- Sr2Rh3Pt (R-3m, No. 166), neutral rhodium vacancy, 24-atom cell, from the pure elements: OFR2 (remark: doubtful: it includes the strain energy of another functional's geometry) E_f 1.17 eV
- YTi2Co3 (P4/mmm), (110) surface, 4.2 Å film: DFT (r2SCAN) DOS near EF (about ±0.2 eV) 0.967 states/eV per atom
- Ag3Ga2, slab cut parallel to the (0001) plane, about 11 Å thick, with Al for the outermost Ga: DFT (r2SCAN) (remark: doubtful: the cells may differ in a second way, such as a distortion that only some of them made, so their differences needn't come from the stated change) WF 4.46 eV
- tantalum(II) oxide (TaO) (Pm-3m, No. 221), antimony substituting for tantalum, 1 in 12: DFT (r2SCAN) length of lattice vector a 4.246 angstrom, average distance from the dopant site to its 4 nearest neighbors 2.287 angstrom, change in cell volume per atom 2.654 %
- Mg4Co (C2/c, No. 15), (0 0 1) face, 15.6 Å film: MACE-MPA-0 (machine-learned potential) surface energy σ 0.69 J m⁻²
- Ba2S (P4/nmm, No. 129), neutral nitrogen in an interstitial position, 24-atom cell, Ba-rich: r2SCAN+SOC E_f -1.70 eV
- ordered Ga0.75Al0.25P0.25Sb0.75 (P3m1, No. 156), (11-20) face, 8.4 Å film: SevenNet-l3i5 (machine-learned potential) surface energy σ 0.41 J m⁻²
- TaTi2Fe (Ama2, No. 40): EAM (force field) (remark: doubtful: it relaxed to a cell whose proportions differ from the given one's by over 8%) atomic volume 16.4 A^3/atom
- Ti3CN2 (P4/nmm, No. 129), neutral titanium vacancy (next to 6 N), 48-atom cell, from the pure elements: hybrid DFT (HSE06) (remark: doubtful: it includes the strain energy of another functional's geometry) E_f 3.38 eV
- La2RuFeSi4 (Amm2, No. 38): DFT (r2SCAN) (remark: without LO-TO splitting) highest phonon wavenumber at q = 0 (without LO–TO splitting) 444 1/cm
- In4AlAs3Sb2 (R3m): PET-OMat-S (machine-learned potential) bulk modulus B 45 GPa
- FePt2Ni (P4/mmm), V substituting for Ni, 1 in 8: DFT-PBEsol (remark: doubtful) energy of substitution -1.08 eV
- Cd4HgS3Te2 (Cm), As substituting for Te (next to 2 Cd and 2 Hg), 1 in 6: PET-MAD-S 1.6 (machine-learned potential) energy of substitution 0.98 eV
- TaAsTe (Immm, No. 71), (0 0 1) face, 6.4 Å film: PET-OMAD-S (machine-learned potential) surface energy σ 1.16 J m⁻²
- ordered Li0.5Na0.5PbBr2Cl (P1, No. 1): PBEsol+D3(BJ) calculated electronic band gap 3.10 eV
- SrMgZnGe2 (I-4m2, No. 119), (1 0 0) face, 10.9 Å film: hybrid DFT (HSE06) DOS near EF (about ±0.2 eV) 0.304 states/eV per atom
- calcium monophosphide (CaP) (P-62m, No. 189): DFT-PBEsol median photon energy hν for optical transitions 3.757 eV
- Sc4Pd2AgIn (C2/m, No. 12): hybrid DFT (HSE06) calculated electronic band gap 0.00 eV
- TaSnSSe3 (Pm, No. 6), atomically thin sheet, 1 layer: r2SCAN+rVV10 (remark: doubtful) WF 5.27 eV
- Sc6Ag5Sn, (001) film, about 7 Å thick ({110} on the underlying cubic axes), with Cd for the outermost Ag: v2-sregTM DOS near EF (about ±0.2 eV) 1.193 states/eV per atom
- Ti2VSi3 (Amm2): PET-MAD-S 1.6 (machine-learned potential) Voigt–Reuss–Hill shear modulus 90.54 GPa, Young's modulus E in the Hill approximation 224.2 GPa, ν_VRH 0.238, longitudinal wave velocity of the polycrystalline aggregate 7.562 km/s, speed of sound (shear waves, polycrystal) 4.433 km/s, θD from the mean sound velocity 609.0 K
- Mg2ZrSc5Ru4 (I4/mmm, No. 139): PET-MAD-S 1.6 (machine-learned potential) speed of sound (shear waves, polycrystal) 2.909 km/s, θD from the mean sound velocity 359.3 K
- BiGaO3 (R-3, No. 148), (11-20) face, 5.2 Å film: HISS calculated smallest direct gap 5.203 eV
- CaMnCl6 (C2, No. 5): DFT (r2SCAN) (remark: doubtful) harmonic average of the effective mass of holes over crystal directions 2.738 mₑ
- MgLuAlO4 (R3m, No. 160), (11-20) face, 5.0 Å film: DFT-PBEsol surface energy σ 1.35 J m⁻²
- PtNi2Al3 (P-3m1, No. 164), (10-10) face, 3.6 Å film: TM calculated electronic band gap 0.00 eV
- elemental iodine (I) (P2/c, No. 13), neutral iodine vacancy (site 2 of 2), 32-atom cell: r2SCAN+D3(BJ) net μ_spin per cell 1 μB, maximum atom-resolved spin moment 0.134 μB
- ZrAg5 (C2/m), (110) surface, 11.0 Å film: HISS WF 4.07 eV
- vacancy-ordered double perovskite rubidium hexachlorohafnate (Fm-3m, No. 225), scandium substituting for hafnium, 1 in 4: DFT (r2SCAN) calculated largest energy gap near the Fermi level 4.422 eV, calculated E_LUMO − E_HOMO 0.000 eV
- Cs2KIrO6 (Fm-3m, No. 225), chlorine substituting for oxygen, 1 in 24: hybrid DFT (HSE06) (remark: doubtful: the cells may be in different spin or electronic states, so their differences needn't come from the stated change) calculated largest energy gap near the Fermi level 1.118 eV, calculated E_LUMO − E_HOMO 1.118 eV
- Fe5Pt3Pd2 (P4/mmm, No. 123), (1 0 1) face, 10.6 Å film: DFT (r2SCAN) total magnetic moment per atom 1.82 Bohr magnetons per atom
- La3Rh9P2 (P-3m1), S substituting for P, 1 in 4: PET-OMat-S (machine-learned potential) energy of substitution 1.13 eV